{"formula": "Zr₅Sb₄", "sg": "#193", "case": "biaxially strained by -1% in the (11-20) plane", "xc": "r2SCAN", "strain normal to the (11-20) plane [%]": 0.889}